Computed values

r2SCAN predicts that K<sub>3</sub>La<sub>2</sub>PrO<sub>6</sub> (space group C2/m) has a nearest-neighbour Pr–O distance of 2.44 angstrom, a nearest-neighbour La–O distance of 2.46 angstrom and a nearest-neighbour K–O distance of 2.86 angstrom.